First-principles data

With r²SCAN, we obtain for orthorhombic Li₂Na₂HfTe₄ (C222) an enthalpy of formation of -0.91 eV per atom.
Calculations on CaMgCu (P4/nmm) with AM05 (remark: doubtful: it includes the strain energy of another functional's geometry) yield an enthalpy of formation of -0.04 eV per atom.
Calculations on trigonal RbNaPtC₂ (P3m1) with HSE06 yield a volume per atom of 23.5 Å³ per atom.
With PBEsol, we obtain for orthorhombic BaCaCdAg (Amm2) a lowest zone-center optical phonon frequency (negative if imaginary) of 67.69 cm^-1, a λ_e-ph of 0.299 and an electron MFP at 300 K of 6.942 nm.
Calculations on tetragonal CdRu₂Al₃ (P4/mmm) with PBEsol yield a C33 of 145.0 GPa, a C44 of 77.25 GPa, a Poisson's ratio from the Hill-averaged bulk and shear moduli of 0.258, an isotropic aggregate V_P of 5.667 km s⁻¹, a transverse acoustic velocity v_T in polycrystalline form of 3.237 km s⁻¹ and a Debye characteristic temperature from elastic data of 436.4 K.
Calculations on tetragonal CuInGeS₄ (I-4) (under biaxial strain of +2% in the (100) plane) with r²SCAN yield a low-frequency dielectric constant of 9.6.
With PBEsol, we obtain for NaDyS2 (R-3m) (-2% biaxial strain in the (11-20) plane) a c lattice constant of 19.33 Å, a calculated density of 4.853 g/cc, a mean nearest-neighbor separation of 2.716 Å, a minimum first-shell distance around Dy of 2.683 Å, a longest Dy–neighbour distance in the first coordination sphere of 2.712 Å and an out-of-plane strain normal to (11-20) of 1.080 %. When unstrained NaDyS2 (α-NaFeO2 type, R-3m) is measured, a = 3.978, c = 19.92 Å (X-ray diffraction).
With WC, we obtain for rhombohedral Mo₃PdSe₈ (R-3) a magnetization M of 0.31 μB per atom.
Calculations on Nb3CoAl3Ga2 (P-62m) (on the lattice of Nb3CoAl3Si2) with r²SCAN yield a mean nearest-neighbor separation of 2.476 Å and an average Ga-site bond length (9 nearest neighbors) of 2.629 Å.
With PBEsol+DMFT, we obtain for tetragonal CuAsO₄ (I-4) a largest screened d-shell local moment in the paramagnetic phase of 0.000 μ_B and a maximum short-time (τ = 0) d-shell moment of 0.827 μ_B.
Calculations on V2GaC (P63/mmc) with BLYP yield a DOS near E_F (about ±0.2 eV) of 0.596 states/eV per atom.
With HSE06, we obtain for trigonal InGa₄AlSb₆ (P3m1) (-1.5% strain applied along the [11-20] axis) a volume per atom of 29.8 Å³ per atom.
With r²SCAN, we obtain for InGaTe2 (P4/mmm) a volume per atom of 28.0 Å³ per atom.
Calculations on SrFe2O6 (P-31m) (on the lattice of SrRu2O6) with OFR2 yield a largest local magnetic moment (spin contribution) of 2.360 μ_B.
Calculations on monoclinic SnSTe (C2/m) with rVV10 yield a theoretical electronic band gap of 0.00 eV.
With LDA (VWN), we obtain for trigonal CsAg₃Se₂ (P-3m1) a direction-averaged hole mass m_h (harmonic mean) of 0.555 m_0.